Simulation summary

| compound | space group | case | functional | d_min(Te–Zn), q = +1 [angstrom] | off-center distance of the Te dopant, charge state +1 [angstrom] |
|---|---|---|---|---|---|
| zinc-blende ZnS | F-43m | Te on S's site | HSE06 | 2.58 | 0.03 |